Simulation summary

(CH₃)₃CN overlayer on Mo(110) (lateral cell area: 1.75 nm²) was studied in optB88-vdW//rev-vdW-DF2 (remark: not checked against measurements; the surface itself rearranges; a forced packing, past saturation), where its average formation energy per adsorbate at a coverage of 4.6 nm⁻², relative to gas-phase CH₄, NH₃ and H₂ equals 1.78 eV and its average formation energy per adsorbate at a coverage of 5.1 nm⁻², relative to gas-phase CH₄, NH₃ and H₂ equals 2.35 eV. Within optB88-vdW//rev-vdW-DF2, O-adsorbed PtSi(011) (Si termination, axis order b < a < c) (lateral cell area: 1.58 nm²) (remark: not checked against measurements; the surface itself rearranges; lies above a mixture of thinner and denser layers in rev-vdW-DF2) is found to have an average formation energy per adsorbate at a coverage of 2.5 nm⁻², relative to gas-phase O₂ of -2.80 eV. HCOO overlayer on Ni(111) (lateral cell area: 0.85 nm²) was studied in RPBE//rev-vdW-DF2 (remark: not checked against measurements), where its average formation energy per adsorbate at a coverage of 1.2 nm⁻², relative to gas-phase H₂O, CH₄ and H₂ equals 1.95 eV, its average formation energy per adsorbate at a coverage of 2.4 nm⁻², relative to gas-phase H₂O, CH₄ and H₂ equals 1.94 eV, its average formation energy per adsorbate at a coverage of 3.5 nm⁻², relative to gas-phase H₂O, CH₄ and H₂ equals 1.99 eV, its average formation energy per adsorbate at a coverage of 4.7 nm⁻², relative to gas-phase H₂O, CH₄ and H₂ equals 2.01 eV, its average formation energy per adsorbate at a coverage of 5.9 nm⁻², relative to gas-phase H₂O, CH₄ and H₂ equals 2.19 eV and its average formation energy per adsorbate at a coverage of 7.1 nm⁻², relative to gas-phase H₂O, CH₄ and H₂ equals 2.31 eV. cyclopentadienyl on the Ru(0001) surface (lateral cell area: 1.59 nm²) was studied in r²SCAN+rVV10//rev-vdW-DF2 (remark: not checked against measurements; lies above a mixture of thinner and denser layers in rev-vdW-DF2), where its ΔEf per adsorbate at 3.8 nm^-2 vs. CH₄(g) and H₂(g), mean equals 5.00 eV. Within rev-vdW-DF2, an atomic nitrogen adsorbate layer on the Sc/Si-terminated ScSi(010) slab (bulk cell with c < a < b) (lateral cell area: 1.16 nm²) (remark: not checked against measurements; the surface itself rearranges; lies above a mixture of thinner and denser layers in rev-vdW-DF2) is found to have an average formation energy per adsorbate at a coverage of 6.9 nm⁻², relative to gas-phase N₂ of -1.18 eV and an average formation energy per adsorbate at a coverage of 8.6 nm⁻², relative to gas-phase N₂ of -1.27 eV. Within optB88-vdW//rev-vdW-DF2, NH₂ overlayer on Rh(211) (lateral cell area: 1.07 nm²) (remark: lies above a mixture of thinner and denser layers in rev-vdW-DF2) is found to have a ΔEf per adsorbate at 16.9 nm^-2 vs. NH₃(g) and H₂(g), mean of 0.41 eV. Within rev-vdW-DF2, atomic boron adsorbed as a layer on Ir(111) (lateral cell area: 1.03 nm²) (remark: the surface itself rearranges) is found to have a ΔEf per adsorbate at 13.6 nm^-2 vs. BH₃(g) and H₂(g), mean of -1.23 eV, a ΔEf per adsorbate at 15.5 nm^-2 vs. BH₃(g) and H₂(g), mean of -1.23 eV, a ΔEf per adsorbate at 17.4 nm^-2 vs. BH₃(g) and H₂(g), mean of -1.22 eV and a ΔEf per adsorbate at 21.3 nm^-2 vs. BH₃(g) and H₂(g), mean of -1.19 eV. CH₃C overlayer on Cu(111) (lateral cell area: 0.9 nm²) was studied in optB88-vdW//rev-vdW-DF2, where its ΔEf per adsorbate at 1.1 nm^-2 vs. CH₄(g) and H₂(g), mean equals 2.85 eV, its ΔEf per adsorbate at 2.2 nm^-2 vs. CH₄(g) and H₂(g), mean equals 2.82 eV, its ΔEf per adsorbate at 3.3 nm^-2 vs. CH₄(g) and H₂(g), mean equals 2.81 eV, its ΔEf per adsorbate at 4.4 nm^-2 vs. CH₄(g) and H₂(g), mean equals 2.78 eV, its ΔEf per adsorbate at 5.5 nm^-2 vs. CH₄(g) and H₂(g), mean equals 2.85 eV and its ΔEf per adsorbate at 6.7 nm^-2 vs. CH₄(g) and H₂(g), mean equals 2.91 eV. Within RPBE//rev-vdW-DF2, CN adlayer on Si-terminated CoSi₂(111) (lateral cell area: 1.12 nm²) (remark: not checked against measurements; the surface itself rearranges; at best metastable in rev-vdW-DF2) is found to have an average formation energy per adsorbate at a coverage of 11.7 nm⁻², relative to gas-phase CH₄, NH₃ and H₂ of 3.51 eV and an average formation energy per adsorbate at a coverage of 13.5 nm⁻², relative to gas-phase CH₄, NH₃ and H₂ of 3.87 eV. Within RPBE//rev-vdW-DF2, an adlayer of atomic H on Ni/Si-terminated NiSi(111) (1.16 nm² cell) (remark: not checked against measurements) is found to have an average formation energy per adsorbate at a coverage of 18.1 nm⁻², relative to gas-phase H₂ of 0.09 eV. an adlayer of MoCp on Mo/Si-terminated tetragonal MoSi2(110) (lateral cell area: 1.61 nm²) was studied in RPBE//rev-vdW-DF2 (remark: not checked against measurements; at best metastable in rev-vdW-DF2; a forced packing, past saturation; lies above a mixture of thinner and denser layers in rev-vdW-DF2), where its mean energy of formation per adsorbate from Mo(s), CH₄(g) and H₂(g) at 5.0 per nm² equals 7.51 eV. Within RPBE//rev-vdW-DF2, an adlayer of NH2 on Si-terminated HfSi(210) (axes b < c < a) (1.07 nm² cell) (remark: not checked against measurements; lies above a mixture of thinner and denser layers in rev-vdW-DF2) is found to have a ΔEf per adsorbate at 14.0 nm^-2 vs. NH₃(g) and H₂(g), mean of 0.46 eV. adsorbed CH on the Ni-terminated (100) surface of δ-Ni₂Si (axis setting b < a < c) (lateral cell area: 1.05 nm²) was studied in RPBE//rev-vdW-DF2 (remark: not checked against measurements), where its ΔEf per adsorbate at 1.0 nm^-2 vs. CH₄(g) and H₂(g), mean equals 1.99 eV, its ΔEf per adsorbate at 3.8 nm^-2 vs. CH₄(g) and H₂(g), mean equals 2.20 eV, its ΔEf per adsorbate at 5.7 nm^-2 vs. CH₄(g) and H₂(g), mean equals 2.31 eV and its ΔEf per adsorbate at 7.6 nm^-2 vs. CH₄(g) and H₂(g), mean equals 2.38 eV. an adlayer of Cp on Si-terminated C49-TiSi2(021) (axes a < c < b) (lateral cell area: 1.36 nm²) was studied in optB88-vdW//rev-vdW-DF2 (remark: not checked against measurements), where its ΔEf per adsorbate at 0.7 nm^-2 vs. CH₄(g) and H₂(g), mean equals 5.24 eV, its ΔEf per adsorbate at 1.5 nm^-2 vs. CH₄(g) and H₂(g), mean equals 5.26 eV, its ΔEf per adsorbate at 2.2 nm^-2 vs. CH₄(g) and H₂(g), mean equals 5.33 eV, its ΔEf per adsorbate at 2.9 nm^-2 vs. CH₄(g) and H₂(g), mean equals 5.35 eV, its ΔEf per adsorbate at 4.4 nm^-2 vs. CH₄(g) and H₂(g), mean equals 5.57 eV and its ΔEf per adsorbate at 5.2 nm^-2 vs. CH₄(g) and H₂(g), mean equals 5.79 eV. Within r²SCAN+rVV10//rev-vdW-DF2, an adlayer of acac on Al-terminated θ-CuAl2(001) (1.46 nm² cell, acac: acetylacetonate) (remark: not checked against measurements; the surface itself rearranges; a forced packing, past saturation) is found to have an average formation energy per adsorbate at a coverage of 4.8 nm⁻², relative to gas-phase CH₄, H₂O and H₂ of 4.47 eV. the NH(ads) layer on ZrSi₂(021) (Si-term., c < a < b) (lateral cell area: 0.92 nm²) was studied in optB88-vdW//rev-vdW-DF2 (remark: not checked against measurements; the surface itself rearranges; may be far too high, as forms that rebuild the surface were set aside), where its ΔEf per adsorbate at 15.3 nm^-2 vs. NH₃(g) and H₂(g), mean equals -0.46 eV and its ΔEf per adsorbate at 16.4 nm^-2 vs. NH₃(g) and H₂(g), mean equals -0.39 eV. Within r²SCAN+rVV10//rev-vdW-DF2, Ti₅Si₃(0001) slab with Si/Ti termination and an adsorbed layer of Si atoms (lateral cell area: 1.44 nm²) (remark: not checked against measurements; lies above a mixture of thinner and denser layers in rev-vdW-DF2; run without spin, with rev-vdW-DF2's change with spin added) is found to have a ΔEf per adsorbate at 14.6 nm^-2 vs. SiH₄(g) and H₂(g), mean of -0.29 eV. Within rev-vdW-DF2, an adlayer of CN on Si-terminated Mo3Si(110) (1.35 nm² cell) (remark: not checked against measurements; lies above a mixture of thinner and denser layers in rev-vdW-DF2) is found to have an average formation energy per adsorbate at a coverage of 3.0 nm⁻², relative to gas-phase CH₄, NH₃ and H₂ of 2.47 eV. OH adlayer on Si-terminated NbSi₂(101̄2) (lateral cell area: 1.53 nm²) was studied in rev-vdW-DF2 (remark: not checked against measurements; the surface itself rearranges; at best metastable in rev-vdW-DF2; lies above a mixture of thinner and denser layers in rev-vdW-DF2; may be far too high, as forms that rebuild the surface were set aside), where its ΔEf per adsorbate at 15.6 nm^-2 vs. H₂O(g) and H₂(g), mean equals -0.94 eV. layer of Br adatoms on the (100) surface of TiN with mixed N-Ti termination (lateral cell area: 1.07 nm²) was studied in optB88-vdW//rev-vdW-DF2 (remark: not checked against measurements), where its average formation energy per adsorbate at a coverage of 0.9 nm⁻², relative to gas-phase Br₂ equals -2.34 eV, its average formation energy per adsorbate at a coverage of 1.9 nm⁻², relative to gas-phase Br₂ equals -2.25 eV, its average formation energy per adsorbate at a coverage of 2.8 nm⁻², relative to gas-phase Br₂ equals -2.18 eV, its average formation energy per adsorbate at a coverage of 3.7 nm⁻², relative to gas-phase Br₂ equals -2.14 eV, its average formation energy per adsorbate at a coverage of 5.6 nm⁻², relative to gas-phase Br₂ equals -2.03 eV and its average formation energy per adsorbate at a coverage of 6.5 nm⁻², relative to gas-phase Br₂ equals -1.95 eV. Within rev-vdW-DF2, an adlayer of EtCp on Si-terminated IrSi(011) (axes b < a < c) (lateral cell area: 1.57 nm²) (remark: not checked against measurements) is found to have a ΔEf per adsorbate at 5.1 nm^-2 vs. CH₄(g) and H₂(g), mean of 6.51 eV. Within r²SCAN+rVV10//rev-vdW-DF2, an adlayer of tmm on Ru/Si-terminated CsCl-type RuSi(110) (0.97 nm² cell, tmm: trimethylenemethane) (remark: not checked against measurements; the surface itself rearranges; a forced packing, past saturation) is found to have a ΔEf per adsorbate at 6.2 nm^-2 vs. CH₄(g) and H₂(g), mean of 6.16 eV. Within RPBE//rev-vdW-DF2, an adlayer of CHC on the Si termination of MnP-type RhSi(011) in the b < a < c setting (lateral cell area: 1.58 nm²) (remark: not checked against measurements; the surface itself rearranges; lies above a mixture of thinner and denser layers in rev-vdW-DF2) is found to have a ΔEf per adsorbate at 5.1 nm^-2 vs. CH₄(g) and H₂(g), mean of 4.23 eV and a ΔEf per adsorbate at 7.6 nm^-2 vs. CH₄(g) and H₂(g), mean of 4.47 eV. Within rev-vdW-DF2, N(CH₃)₂ adlayer on Al-terminated RuAl(100) (lateral cell area: 1.07 nm²) (remark: not checked against measurements) is found to have an average formation energy per adsorbate at a coverage of 6.5 nm⁻², relative to gas-phase CH₄, NH₃ and H₂ of 1.69 eV.